compound; symmetry; method; result
LiMnPO4; Pnma; r2SCAN+U; E_form -2.5 eV per atom
SnWO4; Pnma; derived from HSE06, and from the study of self-trapping (r2SCAN, with the carrier's self-interaction removed), with any spin-orbit correction; computed self-trapped electron level above the VBM (any SOC correction included in the gap) 1.62 eV